Crystal & Space group & System & Theory & Remark & Result & experiment \\
\hline
(100)-oriented CoMgB surface & P4/nmm, tetragonal & 10.5 Å film & HSE06 hybrid DFT & - & computed band gap E_g 0.00 eV & - \\
Sn2CdS3 & Imm2, orthorhombic & 2D form, 2 layers & DFT-LDA & - & CBM depth below vacuum 4.19 eV & - \\
Hf3NbCN2 & Imm2 & neutral C vacancy, 35-atom cell, from the pure elements & r2SCAN meta-GGA & - & formation energy E_f 1.34 eV & - \\
Co4Zn4Pt & Cm, monoclinic & - & PET-OMat-S (machine-learned potential) & - & V/N 12.7 A^3/atom & - \\
orthorhombic PtSi & Pnma & Cu substituting for Pt, 6.25% Cu & r2SCAN meta-GGA & - & lattice constant a 5.590 Å; lattice constant b 3.605 Å; unit cell dimension c 5.945 Å; avg. dopant–NN distance (10 neighbors) 2.630 Å; relative change in volume per atom -0.663 % & - \\
AlN (aluminum nitride) & - & - & PBE0 & - & computed band gap E_g 6.35 eV & band gap 6.2 eV (2H, direct) \\
AlAg5Au2 & Pbam, orthorhombic & neutral Al on the Ag site (site 1 of 3), 32-atom cell & r²SCAN+D3(BJ) & - & D(E) averaged from about 0.4 eV below to about 0.4 eV above E_F 0.270 states/eV per atom & - \\
In4AlP4As & I-4m2 & - & PET-OMat-S (machine-learned potential) & - & G_Hill 32.90 GPa; Hill-averaged Young's modulus 83.54 GPa; second-order elastic constant C11 111.5 GPa; second-order elastic constant C12 24.48 GPa; second-order elastic constant C13 45.90 GPa; second-order elastic constant C33 88.31 GPa & - \\
PdRh2Sb & I4/mmm, tetragonal & neutral Sb vacancy, 32-atom cell & HSE12s & - & D(E) averaged from about 0.4 eV below to about 0.4 eV above E_F 0.758 states/eV per atom & - \\
K2HgSiTe4 & I-42m & Bi substituting for Hg, 1 in 4 & HSE06 hybrid DFT & - & computed largest gap near E_F 1.453 eV; computed HOMO-LUMO gap 0.000 eV & - \\
PtCoFe6 & Pmmm, orthorhombic & substitutional Al on the Co site, 1 in 4 & MACE-MPA-0 (machine-learned potential) & - & energy of substitution -0.40 eV & - \\
AlAsO4 (aluminium arsenate) & Cmmm, orthorhombic & - & vdW-DF3-opt1 & - & hole effective mass (harmonic mean over directions) 1.267 mₑ; G_Hill 139.6 GPa; Hill-averaged Young's modulus 345.8 GPa; polycrystalline Poisson's ratio ν (Hill average) 0.238; v_L (polycrystal) 9.040 km s⁻¹ & - \\
Sn2CuS4 & I4_1/amd, tetragonal & substitutional Zn on the Cu site, 1 in 4 & DFT-LDA & doubtful: it includes the strain energy of another functional's geometry & energy of substitution -0.14 eV & - \\
(0001)-oriented GaCu3Au3 surface & P6_3/m, hexagonal & 4.5 Å film & r2SCAN meta-GGA & - & ⟨d_NN⟩ 2.610 Å; distance between the top and bottom atomic planes of the slab 2.536 Å; shortest interatomic distance 2.575 Å & - \\
InV5BC & Imm2, orthorhombic & - & MACE-MPA-0 (machine-learned potential) & - & formation energy from the elements -0.22 eV per atom & - \\
(001)-oriented In2Au6Pd surface & C2/m, monoclinic & 8.0 Å film & r2SCAN meta-GGA & - & surface energy 0.95 J/m² & - \\
Ru3Cr & P6_3/mmc, hexagonal & - & LAK & - & D(E) averaged from about 0.4 eV below to about 0.4 eV above E_F 1.084 states/eV per atom & - \\
CdZn3Se2Te2 & P3m1 & - & Stillinger-Weber (force field) & - & second-order elastic constant C44 26.45 GPa; polycrystalline Poisson's ratio ν (Hill average) 0.312; v_L (polycrystal) 4.285 km s⁻¹; transverse wave speed c_T in a polycrystalline solid 2.238 km s⁻¹; Θ_D (elastic) 249.5 K & - \\
NiCu4 & I4/m & (110) surface, 11.9 Å film & r2SCAN meta-GGA & - & ⟨d_NN⟩ 2.456 Å; distance between the top and bottom atomic planes of the slab 10.84 Å; shortest interatomic distance 2.403 Å & - \\
ordered Sn0.5Ge0.5Se2 & P-42c, tetragonal & neutral Se vacancy, 24-atom cell, from the pure elements & GGA-PBEsol & - & formation energy E_f 1.11 eV & - \\
(110)-oriented Sn2InPd2RhY3 surface & Amm2, orthorhombic & 7.1 Å film & AM05 & - & workfunction 2.99 eV & - \\
TaMoS2Te2 & P3m1 & - & rVV10 & - & D(E) averaged from about 0.4 eV below to about 0.4 eV above E_F 0.555 states/eV per atom; spin polarisation in the vicinity of the Fermi level -2.91 %; highest spin magnetic moment among all atomic sites 0.213 μB & - \\
Mg4IrRhSn2 & P-6m2 & neutral Rh-on-Mg antisite (next to 1 Ir, 4 Mg, 3 Rh and 3 Sn), 32-atom cell & r2SCAN meta-GGA & - & D(E) averaged from about 0.4 eV below to about 0.4 eV above E_F 0.408 states/eV per atom & - \\
BiScS2 & P1, triclinic & neutral S vacancy (site 4 of 4), 32-atom cell & GGA-PBEsol & - & computed HOMO-LUMO gap 0.000 eV & - \\
(11-20)-oriented Al4CoRhRu2 surface & R3m, rhombohedral & 6.2 Å film & r2SCAN meta-GGA & - & workfunction 4.72 eV & - \\
CuMoTi & P4/nmm, tetragonal & substitutional Hf on the Ti site, 1 in 8 & HSE06 hybrid DFT & - & energy of substitution 0.15 eV & - \\
Ag6P2TeS7 & Pm, monoclinic & - & SCAN+rVV10 & doubtful: it includes the strain energy of another functional's geometry & formation energy referenced to the Pmn21 phases of Ag3PS4 and Ag3PTe4 15.29 meV atom⁻¹ & - \\
IrCo5 & Cm & (010) surface, 6.4 Å film & GGA-PBEsol & - & D(E) averaged from about 0.2 eV below to about 0.2 eV above E_F 1.092 states/eV per atom; spin polarisation in the vicinity of the Fermi level -56.80 %; highest spin magnetic moment among all atomic sites 1.972 μB & - \\
VY6O12 & R-3, rhombohedral & - & GGA-PBEsol & - & lattice constant a 9.603 Å; unit cell dimension c 9.208 Å & - \\
VLiN2 & I-42d, tetragonal & substitutional Hg on the Li site, 1 in 8 & SCAN+rVV10 & doubtful: the moment doesn't fit the electron count, so bands are partly filled on this k-mesh & computed largest gap near E_F 1.288 eV; computed HOMO-LUMO gap 0.000 eV & - \\
Bi2Se2ClI & P3m1, trigonal & substitutional Ge on the Bi site (6-fold site), 1 in 8 & HSE06+D3(BJ) & - & computed HOMO-LUMO gap 0.741 eV; total spin magnetic moment of the cell 1 μB; highest spin magnetic moment among all atomic sites 0.238 μB & - \\
GaAlRh12Zr2 & I4/mmm, tetragonal & - & GGA-PBEsol & - & formation energy from the elements -0.53 eV per atom & - \\